HISS gives Ag$_{2}$CuAu$_{9}$ (Cmmm) (under an applied pressure of 8 GPa) a calculated band gap of 0.00 eV.

r²SCAN+rVV10 predicts that MoTa$_{2}$S$_{4}$Se$_{2}$ (P$\bar{6}$m2) has an a of 3.321 angstrom, a unit-cell edge length c of 19.32 angstrom, a density ρ of 6.696 g cm⁻³, a ⟨d$_{NN}$⟩ of 2.490 angstrom, a shortest S nearest-neighbour distance of 2.467 angstrom and a first-shell S bond distance (max.) of 2.471 angstrom.

PBEsol gives Cu$_{7}$MgS$_{5}$Se$_{3}$ (P3m1) ((0001) biaxial strain, ε = +0.5%) an electronic DOS in a window of about ±0.4 eV centered on the Fermi energy of 0.745 states/eV per atom, an energy relative to the unstrained structure of 0.239 meV/atom and an avg. in-plane stress (+ = tension) of 0.466 GPa.

PBEsol predicts that Ga$_{3}$CuAs$_{2}$Se$_{2}$ (P$\bar{4}$m2) has an average volume per atom of 22.1 A^3/atom.

PBEsol predicts that Au$_{2}$Se (Pn$\bar{3}$m) has an elastic constant C$_{44}$ of 1.96 GPa, a ν$_{VRH}$ of 0.486, a longitudinal sound velocity v$_{l}$ (polycrystalline) of 2.697 km/s, an isotropic aggregate V$_{S}$ of 0.446 km/s and a Debye temperature (elastic) of 50.18 K.

AM05 gives TaScP$_{2}$ (P4/mmm) a calculated band gap of 0.00 eV.

MACE-MPA-0 (machine-learned potential) gives Ga$_{5}$Ru$_{2}$Ba (Immm) ((001) biaxial strain, ε = -0.5%) an energy relative to the unstrained structure of 0.344 meV/atom and an avg. in-plane stress (+ = tension) of -0.535 GPa.

HSE06+D3 predicts that Rn (Im-3m) (at 1.5 GPa) has a calculated direct gap E$_{g}$,dir of 5.798 eV.

HSE06 gives rhombohedral NbKO$_{3}$ ((11$\bar{2}$0) biaxial strain, ε = -4.5%) an average electron effective mass of 0.46 mₑ.

rMS-RPBEl gives HgGe2SnSe4 (Cmmm) (on the lattice of HgGe2SnS4) an electronic DOS in a window of about ±0.2 eV centered on the Fermi energy of 0.285 states/eV per atom.

DD-RSH-CAM gives Cs$_{4}$Ge$_{2}$Cl$_{4}$IBr$_{3}$ (Amm2) a calculated band gap of 2.99 eV.

HSE06 predicts that Pb2HfS4 (Pbam) has a calculated direct gap E$_{g}$,dir of 2.093 eV.

PBEsol gives IrZnBr$_{6}$ (P3) a formation energy of -0.53 eV atom⁻¹.

HSE06 predicts that LuAsO$_{3}$ (R3m) (remark: doubtful) has a hole effective mass (harmonic mean over directions) of 4.307 mₑ.

rMS-RPBEl gives Al$_{2}$CdC (P6$_{3}$/mmc) (fixed GaAl$_{2}$C cell) a calculated band gap of 0.00 eV.

PET-OMat-S (machine-learned potential) gives Cd$_{2}$Ti$_{6}$P (P$\bar{6}$2m) (remark: without LO-TO splitting) a highest optical phonon frequency at Γ of 409 cm^-1.